First-principles data

| compound | symmetry | system | functional | remark | q_min (lowest stable charge state) [e] |
|---|---|---|---|---|---|
| bixbyite In2O3 | - | F_i center | DD-RSH-CAM | a lower state may be missing; a further charge may be stable; this method missed its lab check | -1 |
| C-type Y2O3 | - | B_O center | DFT-HSE06 | a charge may not be stable; the carriers may be the host's own; a further charge may be stable | -3 |
| alpha-Si3N4 | - | P_i center | DD-RSH-CAM | a lower state may be missing; a charge may not be stable; a further charge may be stable; the carriers may be the host's own; this method missed its lab check | -5 |
| B4C | Cm | F on C's site, on the 2a site with 4 B neighbours at a mean 1.56 Å | r²SCAN with HSE06 band edges | a further charge may be stable | -1 |